Q: What does PET-MAD-S 1.6 (machine-learned potential) give for WPS₅ (C2/c)?
A: The G_VRH is 28.11 GPa, the E_VRH is 70.90 GPa, the Poisson's ratio (Voigt–Reuss–Hill average) is 0.261, the vL (polycrystal) is 4.582 km s⁻¹, the isotropic aggregate VS is 2.606 km s⁻¹ and the Debye temperature from elastic constants is 310.2 K.